DFT results

| Formula | Theory | Remark | Gibbs energy of reaction at 700 K and 1 bar [kJ/mol] |
|---|---|---|---|
| gas-phase reaction Ti(OMe)3(SMe) → Ti(OMe)3 + SMe | ωB97M-V//PBE0-D3(BJ) | not checked against measurements | 138 |
| gas-phase reaction Cr(CO)5(PF3) → Cr(CO)4(PF3) + CO | ωB97M-V//PBE0-D3(BJ) | this method missed its lab check | 50 |
| gas-phase reaction TiEt(OMe)3 → Ti(OMe)3 + Et | ωB97M-V//PBE0-D3(BJ) | - | 74 |